{"formula": "La2PtSn2", "sg": "C2/m, monoclinic", "xc": "r²SCAN", "nearest-neighbour Pt–Sn distance [Å]": 2.74, "nearest-neighbour La–Pt distance [Å]": 3.18}
{"formula": "Ca4ZrPd5", "sg": "P4/mmm, tetragonal", "xc": "r²SCAN", "nearest-neighbour Zr–Pd distance [Å]": 2.82, "nearest-neighbour Ca–Pd distance [Å]": 3.01}
{"formula": "LaYSc2", "sg": "Fm-3m, cubic", "xc": "r²SCAN", "nearest-neighbour La–Sc distance [Å]": 3.39, "nearest-neighbour Y–Sc distance [Å]": 3.39}
{"formula": "RuCuZn2", "sg": "P4/mmm", "xc": "r²SCAN", "nearest-neighbour Cu–Zn distance [Å]": 2.57, "nearest-neighbour Ru–Zn distance [Å]": 2.57}
{"formula": "double perovskite Sr2InNbO6", "sg": "P21/c, monoclinic", "xc": "r²SCAN", "nearest-neighbour Nb–O distance [Å]": 1.99, "nearest-neighbour In–O distance [Å]": 2.15, "nearest-neighbour Sr–O distance [Å]": 2.52}
{"formula": "MgFeRhPd", "sg": "F-43m, cubic", "xc": "r²SCAN", "nearest-neighbour Fe–Rh distance [Å]": 2.65, "nearest-neighbour Mg–Pd distance [Å]": 2.65, "nearest-neighbour Mg–Rh distance [Å]": 2.65}
{"formula": "Ca2TaPt3Si4", "sg": "P-4m2, tetragonal", "xc": "r²SCAN", "nearest-neighbour Pt–Si distance [Å]": 2.43, "nearest-neighbour Ta–Si distance [Å]": 2.57, "nearest-neighbour Ca–Si distance [Å]": 3.14}
{"formula": "K2Na3I5", "sg": "C2/m", "xc": "r2SCAN+rVV10", "nearest-neighbour Na–I distance [Å]": 3.04, "nearest-neighbour K–I distance [Å]": 3.54}
{"formula": "Rh2AgZn9", "sg": "P4/mmm, tetragonal", "xc": "r²SCAN", "nearest-neighbour Rh–Zn distance [Å]": 2.64, "minimum Zn–Zn interatomic distance [Å]": 2.64, "nearest-neighbour Ag–Zn distance [Å]": 2.69}
{"formula": "La5Cu4P4O4Cl2", "sg": "I4/mmm, tetragonal", "xc": "r²SCAN", "minimum P–P interatomic distance [Å]": 2.25, "nearest-neighbour Cu–P distance [Å]": 2.34, "nearest-neighbour La–O distance [Å]": 2.37, "nearest-neighbour La–P distance [Å]": 3.09, "nearest-neighbour La–Cl distance [Å]": 3.18}
{"formula": "ScHf2CuAu2Zn3", "sg": "Amm2, orthorhombic", "xc": "r²SCAN", "nearest-neighbour Cu–Zn distance [Å]": 2.49, "nearest-neighbour Au–Zn distance [Å]": 2.72, "nearest-neighbour Hf–Au distance [Å]": 2.80, "nearest-neighbour Sc–Au distance [Å]": 2.81}
{"formula": "Cu2Au7Ga2", "sg": "C2/m, monoclinic", "xc": "r²SCAN", "nearest-neighbour Cu–Ga distance [Å]": 2.53, "nearest-neighbour Au–Ga distance [Å]": 2.61}
{"formula": "Ca2La8Cr5Ti5O30", "sg": "P-1, triclinic", "xc": "r2SCAN+U", "nearest-neighbour Ti–O distance [Å]": 1.93, "nearest-neighbour Cr–O distance [Å]": 1.96, "nearest-neighbour Ca–O distance [Å]": 2.37, "nearest-neighbour La–O distance [Å]": 2.38}
{"formula": "K2TlBiF6", "sg": "R3, rhombohedral", "xc": "r²SCAN", "nearest-neighbour Bi–F distance [Å]": 2.19, "nearest-neighbour K–F distance [Å]": 2.62, "nearest-neighbour Tl–F distance [Å]": 2.71}
{"formula": "KCaP", "sg": "P4/nmm, tetragonal", "xc": "r2SCAN+rVV10", "nearest-neighbour Ca–P distance [Å]": 2.87, "nearest-neighbour K–P distance [Å]": 3.21}
{"formula": "Gd4MgRh", "sg": "F-43m, cubic", "xc": "r²SCAN", "nearest-neighbour Gd–Rh distance [Å]": 2.84, "minimum Mg–Mg interatomic distance [Å]": 3.10, "nearest-neighbour Gd–Mg distance [Å]": 3.36}
{"formula": "BaTeSe", "sg": "Cc, monoclinic", "xc": "r2SCAN+rVV10", "nearest-neighbour Te–Se distance [Å]": 2.63, "nearest-neighbour Ba–Te distance [Å]": 3.38}
{"formula": "La2Pd4Ge3P", "sg": "P-4m2, tetragonal", "xc": "r²SCAN", "nearest-neighbour Pd–Ge distance [Å]": 2.48, "nearest-neighbour Pd–P distance [Å]": 2.48, "nearest-neighbour La–Ge distance [Å]": 3.25}
{"formula": "Zr3WMn8", "sg": "P1, triclinic", "xc": "r²SCAN", "minimum Mn–Mn interatomic distance [Å]": 2.43, "nearest-neighbour W–Mn distance [Å]": 2.79, "nearest-neighbour Zr–Mn distance [Å]": 2.85}
{"formula": "Pt3GaB", "sg": "R32, rhombohedral", "xc": "r²SCAN", "nearest-neighbour Pt–B distance [Å]": 2.16, "nearest-neighbour Pt–Ga distance [Å]": 2.49}
{"formula": "La3Ni2Ge2", "sg": "Immm, orthorhombic", "xc": "r²SCAN", "minimum Ni–Ni interatomic distance [Å]": 2.39, "nearest-neighbour Ni–Ge distance [Å]": 2.47, "nearest-neighbour La–Ni distance [Å]": 2.90, "nearest-neighbour La–Ge distance [Å]": 3.15}
{"formula": "Cs2SnPoSe2", "sg": "C2/m, monoclinic", "xc": "r2SCAN+rVV10", "nearest-neighbour Sn–Se distance [Å]": 2.48, "nearest-neighbour Sn–Po distance [Å]": 2.79, "nearest-neighbour Cs–Se distance [Å]": 3.49}
{"formula": "ThHBr2", "sg": "R3m", "xc": "r2SCAN+rVV10", "nearest-neighbour Th–H distance [Å]": 2.25, "nearest-neighbour Th–Br distance [Å]": 3.10}
{"formula": "La5Co2Ni", "sg": "I4/mcm, tetragonal", "xc": "r²SCAN", "minimum Co–Co interatomic distance [Å]": 2.21, "nearest-neighbour La–Co distance [Å]": 2.98, "nearest-neighbour La–Ni distance [Å]": 3.13}
{"formula": "Rb4YAc3O8", "sg": "R-3m, rhombohedral", "xc": "r²SCAN", "nearest-neighbour Y–O distance [Å]": 2.37, "nearest-neighbour Ac–O distance [Å]": 2.51, "nearest-neighbour Rb–O distance [Å]": 2.98}
{"formula": "MnAs2", "sg": "C2/m", "xc": "r²SCAN", "nearest-neighbour Mn–As distance [Å]": 2.54}
{"formula": "TaRh3Ga2", "sg": "P4/mmm", "xc": "r²SCAN", "nearest-neighbour Rh–Ga distance [Å]": 2.57, "nearest-neighbour Ta–Rh distance [Å]": 2.80}
{"formula": "Ba4LaTiNb3O15", "sg": "P3m1, trigonal", "xc": "r²SCAN", "nearest-neighbour Nb–O distance [Å]": 1.84, "nearest-neighbour Ti–O distance [Å]": 1.93, "nearest-neighbour La–O distance [Å]": 2.52, "nearest-neighbour Ba–O distance [Å]": 2.72}
{"formula": "C2H3CuN4S", "sg": "P21/c, monoclinic", "xc": "r2SCAN+rVV10", "nearest-neighbour C–H distance [Å]": 1.09, "minimum N–N interatomic distance [Å]": 1.29, "nearest-neighbour C–N distance [Å]": 1.34, "nearest-neighbour C–S distance [Å]": 1.72, "nearest-neighbour Cu–N distance [Å]": 2.03}
{"formula": "LaMoO4Br", "sg": "Pc, monoclinic", "xc": "r²SCAN", "nearest-neighbour Mo–O distance [Å]": 1.75, "nearest-neighbour La–O distance [Å]": 2.46, "nearest-neighbour La–Br distance [Å]": 3.16}
{"formula": "SrInAl", "sg": "Pnma", "xc": "r²SCAN", "nearest-neighbour In–Al distance [Å]": 2.85, "nearest-neighbour Sr–Al distance [Å]": 3.34}
{"formula": "calcium selenate", "sg": "P6422, hexagonal", "xc": "r²SCAN", "nearest-neighbour Se–O distance [Å]": 1.64, "nearest-neighbour Ca–O distance [Å]": 2.38}